{"formula": "CaCl2O2", "sg": "P-3m1", "xc": "r2SCAN+rVV10", "net spin moment [μ_B/atom]": 0.0}
{"formula": "Ba2AgBi", "sg": "Cmcm", "xc": "r2SCAN+rVV10", "net spin moment [μ_B/atom]": 0.0}
{"formula": "PbTiO3", "sg": "R3m", "xc": "r2SCANh", "net spin moment [μ_B/atom]": 0.0}
{"formula": "MgTe3", "sg": "Cmcm", "xc": "HSEsol", "net spin moment [μ_B/atom]": 0.0}
{"formula": "orthorhombic perovskite CaCoO3", "xc": "DFT-r2SCAN", "net spin moment [μ_B/atom]": 0.0}
{"formula": "SnSe", "sg": "Pnnm", "xc": "DFT-HSE06", "net spin moment [μ_B/atom]": 0.0}
{"formula": "Sr4Ir6O19", "sg": "I23", "xc": "DFT-r2SCAN", "net spin moment [μ_B/atom]": 0.0}
{"formula": "Pr2NiAs2", "sg": "P6_3/mmc", "xc": "DFT-r2SCAN", "remark": "4f moments left out", "net spin moment [μ_B/atom]": 0.0}
{"formula": "Sc2TiPt6Al3", "sg": "I4/mmm", "xc": "DFT-r2SCAN", "net spin moment [μ_B/atom]": 0.0}
{"formula": "Sc4P3", "sg": "R-3m", "xc": "DFT-r2SCAN", "net spin moment [μ_B/atom]": 0.0}
{"formula": "Co4Be3Si", "sg": "Im-3m", "xc": "DFT-r2SCAN", "net spin moment [μ_B/atom]": 0.0}
{"formula": "Cd3SeS2", "sg": "Fdd2", "xc": "r2SCAN+rVV10", "net spin moment [μ_B/atom]": 0.0}